Q: What does LC-ωPBE-D3(BJ)/SMD//B3LYP-D4 with no outer waters and a literature proton hydration energy give for the loss of H⁺ from the neutral complex [Pd(C2O4)(H2O)2] to give [Pd(C2O4)(OH)(H2O)]⁻ in water (ligand, in any protonation state: oxalate) (remark: the same calculation in ωB97M-V/SMD missed its lab check; the method's mean absolute error on like measurements is 4.1 log units)?
A: The acidity constant pK_a at 25 °C is 7.0.

Q: What does optB88-vdW//rev-vdW-DF2 give for Al(CH3CH(CH2)CH3)2(acac) adsorbed on Al/Cu-terminated θ-CuAl2(101) (acac: acetylacetonate) (remark: the same calculation in rev-vdW-DF2 missed its lab check on binding energies)?
A: The Gibbs adsorption energy within the harmonic approximation at 200 °C and 10 Pa is 0.21 eV, the Gibbs adsorption energy within the harmonic approximation at 300 °C and 10 Pa is 0.55 eV and the Gibbs adsorption energy within the harmonic approximation at 400 °C and 10 Pa is 0.89 eV.

Task: estimate the harmonic transition-state theory on optB88-vdW//rev-vdW-DF2 result for the reaction SiHCl3* → SiCl3* + H* on Si-terminated CoSi2(111) precovered with 2.7 Me-amd per nm² (1.49 nm² cell, Me-amd: N,N'-dimethylacetamidinate) (remark: the same calculation in rev-vdW-DF2 missed its lab check on clean surfaces' barriers; the layer has a lower arrangement that the search missed; the barrier may be too low, as DFT didn't follow the whole path; may be too fast, as any rise to the separated fragments isn't counted).
Answer: log10 k_fwd (s⁻¹) at 200 °C 9.5, log10 k_fwd (s⁻¹) at 300 °C 10.1, log10 k_fwd (s⁻¹) at 400 °C 10.6 and log₁₀ of the reaction probability per gas-surface collision at 300 °C, without blocking by the layer -1.2

Q: What does transition-state theory with Eckart tunneling on ωB97M-V//ωB97X-D3(BJ) give for the protolytic elimination of HCl from MoO(NH2)2Cl2 + NH3 to form MoO(NH2)3Cl in the gas phase (remark: this method missed its lab check on rates; a lower saddle may exist)?
A: The log10 of the bimolecular rate constant in cm³/(molecule·s) at 100 °C (high-pressure limit) is -20.3, the log10 of the bimolecular rate constant in cm³/(molecule·s) at 200 °C (high-pressure limit) is -18.9, the log10 of the bimolecular rate constant in cm³/(molecule·s) at 300 °C (high-pressure limit) is -18.1 and the log10 of the bimolecular rate constant in cm³/(molecule·s) at 400 °C (high-pressure limit) is -17.4.